## Sn₂CGe [No. 160]
DFT-PBEsol results
remark: doubtful: it includes the strain energy of another functional's geometry
E_f: 0.66 eV atom⁻¹

## BaZrTe6 [Amm2], neutral Zr interstitial, 32-atom cell
PBE+D3(BJ) results
maximum change in position of a host atom: 2.453 Å

## chalcopyrite BeSnAs₂ [No. 122], (110) surface, d_slab = 4.0 Å
r2SCAN+rVV10 results
electron affinity: 4.36 eV

## Zn₂SSe [No. 156], (112̄0) surface, d_slab = 7.9 Å
HSE06@PBE results
computed electronic band gap: 3.32 eV

## CdZnSe₂ [No. 156], (112̄0) surface, d_slab = 4.1 Å
HSE06@PBE results
electron affinity: 3.20 eV

## InGaAl2O6 [R3], neutral Al vacancy (site 2 of 2), 40-atom cell
DFT-PBEsol results
total spin magnetic moment of the cell: 3 Bohr magnetons
maximum site-projected spin moment: 0.332 Bohr magnetons

## InGaO₃ [No. 161], (112̄0) surface, d_slab = 10.5 Å
HSE06@PBE results
computed electronic band gap: 2.99 eV
experimental value: bulk InGaO3 (β-Ga2O3 type, C2/m): band gap = 3.3 eV (approximate)

## Bi₂Te₃ (bismuth telluride) [No. 166], nanosheet, 2-layer
PET-OMAD-S+D3(BJ) (machine-learned potential) results
cleavage energy E_cl: 0.71 J/m^2

## OsSnS [Pmn21], (100) surface, 4.6 Å film
DFT-PBEsol results
mean NN distance: 2.379 Å
slab thickness between the outermost nuclei: 3.336 Å
closest atom–atom distance: 2.232 Å

## HgZnTe2 [R3m], (11-20) surface, 6.7 Å film
DFT-PBEsol results
computed smallest direct gap: 1.125 eV

## NbWS₃Se [No. 8], nanosheet, number of layers: 1
SevenNet-l3i5 (machine-learned potential) results
remark: doubtful: it includes the strain energy of another functional's geometry
E_f: -0.86 eV atom⁻¹

## CuAl2 [Cmmm], neutral Al-on-Cu antisite, 36-atom cell
DFT-PBE results
density of states within about 0.4 eV of the Fermi energy: 0.343 states/eV per atom